First-principles data

## SrAg<sub>2</sub>ZnAl [Imm2, orthorhombic]
r²SCAN results
magnitude of C<sub>Q</sub>(Zn): 7.63 MHz
max. NQR freq. (Zn): 2.28 MHz
aluminum electric field gradient (V<sub>zz</sub>): 1.15 ×10²¹ V/m²
electric field gradient asymmetry η at the aluminum nucleus: 0.97
magnitude of C<sub>Q</sub>(Al): 4.08 MHz
max. NQR freq. (Al): 1.09 MHz

## CrFe [P4/nmm, tetragonal]
r²SCAN results
cell volume per atom: 12 A^3/atom

## Mg<sub>7</sub>Pd<sub>2</sub>Ga<sub>2</sub> [C2/m, monoclinic]
r²SCAN results
width of the energy range where the principal components of Re ε differ in sign: 0.00 eV
mean imaginary dielectric constant ε₂ due to interband transitions at wavelengths of 800 to 2500 nm: 48

## Tl<sub>2</sub>MnCr<sub>3</sub>F<sub>12</sub> [R-3m, rhombohedral]
r2SCAN+U results
magnitude of the Mn spin magnetic moment with spin-orbit coupling: 4.25 μB
magnitude of the Cr spin magnetic moment with spin-orbit coupling: 2.67 μB
total spin mag. moment incl. SO coupling: 5.00 μB per formula unit